{"compound": "gallium(II) telluride", "system": "2D sheet", "method": "DFT-PBE", "electron affinity [eV]": 3.74}
{"compound": "ordered Ge0.5Si0.5O2", "space_group": "P21/c, no. 14", "system": "(010)-oriented surface, 4.4 Å film", "method": "HSE06@PBE", "electron affinity [eV]": 5.22}
{"compound": "PbZnSSe", "space_group": "P3m1, no. 156", "system": "(11-20)-oriented surface, 7.9 Å film", "method": "MS2", "remark": "doubtful: the cells may differ in a second way, such as a distortion that only some of them made, so their differences needn't come from the stated change", "electron affinity [eV]": 3.80}
{"compound": "Sb2S3", "space_group": "Pnma", "system": "sheet, 1 layer", "method": "r2SCAN+D3(BJ)", "electron affinity [eV]": 4.13}
{"compound": "Sc2OSSe", "space_group": "P63mc, no. 186", "system": "(11-20)-oriented surface, 3.6 Å film", "method": "DFT (LDA)", "electron affinity [eV]": 4.22}
{"compound": "Si2CGe", "space_group": "P3m1, no. 156", "system": "(11-20)-oriented surface, 7.1 Å film", "method": "DFT (LDA)", "electron affinity [eV]": 4.59}
{"compound": "ordered Sn0.75Ge0.25Se2", "space_group": "P-3m1, no. 164", "system": "2D sheet, 2 layers", "method": "PBE+D3(BJ)", "electron affinity [eV]": 5.55}
{"compound": "SnGeSb4Te8", "system": "2D sheet", "method": "DFT-PBEsol", "remark": "doubtful", "electron affinity [eV]": 4.22}
{"compound": "GaAlP2", "space_group": "P-4m2", "system": "(100) surface, 17.3 Å film", "method": "HSE06@PBE", "electron affinity [eV]": 4.16}
{"compound": "CdI2-type hafnium diselenide", "system": "2D sheet, 2 layers", "method": "DFT-r2SCAN", "electron affinity [eV]": 5.03}
{"compound": "Hf6Te5SeS6", "system": "sheet", "method": "DFT-PBE", "electron affinity [eV]": 4.90}
{"compound": "Sc2GeHfO7", "space_group": "Cm, no. 8", "system": "(010)-oriented surface, 8.8 Å film", "method": "DFT-r2SCAN", "electron affinity [eV]": 2.55}
{"compound": "indium monosulfide", "system": "2D sheet", "method": "DFT (LDA)", "electron affinity [eV]": 4.79}
{"compound": "cubic germanium monotelluride", "system": "(100)-oriented surface, 6.0 Å film", "method": "RPBE", "electron affinity [eV]": 3.36, "expt.": "GeTe (R3m): electron affinity 4.2 eV (2e+20 carriers per cm³, from Al-Al2O3-GeTe junction, tunnelling)"}
{"compound": "ordered Mg0.5Zn0.5Te", "space_group": "Pmn21, no. 31", "system": "(100)-oriented surface, 8.9 Å film", "method": "DFT-PBE", "electron affinity [eV]": 3.30}
{"compound": "B1 magnesia", "system": "(110)-oriented surface, 6.0 Å film", "method": "DFT-PBEsol", "electron affinity [eV]": 2.74, "expt.": "MgO (Fm-3m): electron affinity 1 eV"}
{"compound": "moganite (silicon dioxide)", "system": "(001)-oriented surface, 3.4 Å film", "method": "DFT-PBEsol", "electron affinity [eV]": 3.68, "expt.": "SiO2 (amorphous): electron affinity 0.9 eV (298 K)"}
{"compound": "PbFCl-type SrFI", "system": "2D sheet, 2 layers", "method": "DFT-HSE06", "electron affinity [eV]": 1.83}
{"compound": "antimony(III) selenide", "space_group": "Pnma, no. 62", "system": "2D sheet, 2 layers", "method": "PBE+D3(BJ)", "electron affinity [eV]": 4.23, "expt.": "Sb2Se3 (Pnma): electron affinity 4.15 eV"}
{"compound": "WSe2", "system": "sheet", "method": "DFT-PBEsol", "electron affinity [eV]": 3.47}
{"compound": "disilicon dinitride oxide", "space_group": "Cmc21, no. 36", "system": "(110)-oriented surface, 9.4 Å film", "method": "HSE06@PBE", "electron affinity [eV]": 2.52}
{"compound": "In3PAsSb", "space_group": "Imm2, no. 44", "system": "(010)-oriented surface, 6.6 Å film", "method": "PBE+D3(BJ)", "electron affinity [eV]": 4.45}
{"compound": "SnHfO3", "space_group": "R-3", "system": "sheet, 2 layers", "method": "DFT-PBEsol", "electron affinity [eV]": 2.47}
{"compound": "ordered Hf0.5Ti0.5O2", "space_group": "P-421m, no. 113", "system": "(100)-oriented surface, 4.7 Å film", "method": "DFT-PBE", "electron affinity [eV]": 4.14}